Formula & Space group & Theory & Energy of mixing from ZrAl3 and HfAl3 in the I4/mmm structure [meV/atom] \\
\hline
orthorhombic Al12Zr3Hf & Amm2, No. 38 & r2SCAN & 0.271 \\